formula; system; method; density of states within about 0.2 eV of the Fermi level [states/eV per atom]; mean Fermi velocity [10⁵ m/s]
white tin (Sn); under biaxial strain of +2% in the (001) plane, other dimensions fixed; r²SCAN; 0.486; 12.79
half-Heusler SnAuMg; -; WC; 0.340; 10.06